| crystal | symmetry | experiment | functional | result |
|---|---|---|---|---|
| KSnAs | P63mc | - | DD-r²SCANH with spin-orbit coupling | offset of the lowest direct gap above the band gap computed with DD-r²SCANH 0.00 eV |
| TlAsO3 | Pma2 | - | HSE06 | calculated minimum direct band gap 4.72 eV; ρ_calc 5.70 g cm⁻³; formation energy with respect to competing phases 81 meV per atom |
| RhNbO4 | I41md | - | r²SCAN, of the electrons alone | birefringence δ 0.034; n 2.941 |
| IrLaGe | I4_1md | superconducting temperature 1.64 K (tI12 (LaPtSi)) | isotropic Eliashberg theory in PBEsol | isotropic Eliashberg Tc 2.0 K |